Task: estimate the r2SCAN+rVV10 result for the reaction RuCp2 → C10H9Ru* + H* (by C-H scission; RuCp2 = bis(cyclopentadienyl)ruthenium) at a full inhibitor layer of 3-hexyne (bound by hexyne → C6H9* + ½ H2; 2.7 per nm²) on bare Cu(111) (1.48 nm² cell) (remark: an unconfirmed saddle; the inhibitors move aside, over an unknown barrier).
Answer: Bader charge of the reacting Cu atom at the transition state 0.15 e, Bader charge of the reacting C atom at the transition state -0.28 e and Bader charge of the reacting H atom at the transition state -0.02 e